Computed values

| Compound | Symmetry | Theory | B0 [GPa] | measured |
|---|---|---|---|---|
| Al3 B1 C1 | P63mc, #186 | DFT (r2SCAN) | 150 | - |
| H5 Na3 O16 Se4 | P-1, #2 | DFT (r2SCAN) | 25 | - |
| Gd15MgTi15SiO48 | P1 | r2SCAN+U | 184 | - |
| (H3O)2(N2O4)(NO3)2 | P-1 | r2SCAN+rVV10 | 14 | - |
| Ca1 Mg1 S2 | Fd-3m, #227 | r2SCAN+rVV10 | 71 | - |
| Nb12 O33 Tl1 W1 | Pmmm, #47 | DFT (r2SCAN) | 74 | - |
| Be1 S2 Zn1 | Pca21, #29 | DFT (r2SCAN) | 87 | - |
| ordered W0.5Mo0.5O3 | P21/c, #14 | r2SCAN+U | 39 | - |
| In2 Ni3 Sb1 | P-3m1, #164 | DFT (r2SCAN) | 118 | - |
| Zr2AsN2 | P-3m1 | DFT (r2SCAN) | 146 | - |
| Dy2O3 | P42/nmc | DFT (r2SCAN) | 153 | Dy2O3 (Mn2O3 type, Ia-3): bulk modulus = 150.62 GPa (polycrystal, 298 K, adiabatic, resonance) |
| Ba4 Hf2 O11 Sc2 | Ima2, #46 | DFT (r2SCAN) | 131 | - |